Task: estimate the r2SCAN result for a complex of N incorporated on the O sublattice and In incorporated on the Hf sublattice in monoclinic HfO2 (P21/c) (q = +1, 3-coordinate O site, point group C1).
Answer: d(N–O) at the defect 1.406 Å and net μ_spin 1 μ_B

Task: estimate the HSE06 at r2SCAN's lattice result for N at an interstitial site in β-Ga2O3 (C1 geometry, q = +2).
Answer: d_min(N–O) at the defect 1.289 Å